| formula | symmetry | theory | result |
|---|---|---|---|
| Ge2Nb2Ru3 | No. 160 | r2SCAN | bulk elastic modulus 224 GPa |
| MnFe2Co | I4/mmm | r2SCAN | bulk elastic modulus 151 GPa |
| Al2SbTe | No. 164 | r2SCAN+rVV10 | ρ 4.12 g/cm^3; decomposition energy (negative if stable) 46 meV atom⁻¹; E_coh per atom 3.49 eV per atom |
| (112) AlCo4Fe2PdPt8 surface | No. 123 | r2SCAN | WF 4.77 eV |
| Pb2Ac2O7 | Imma | HSE06 | theoretical VBM–CBM gap 1.40 eV |
| (201) BaGaO3ScSnSr surface | No. 129 | r2SCAN | WF 2.66 eV |
| Ru2V | No. 62 | r2SCAN | magnetic moment per atom 0.00 μB/atom |
| KMg2(BF4)F4 | P21/m | r2SCAN | V/N 13.5 A^3/atom |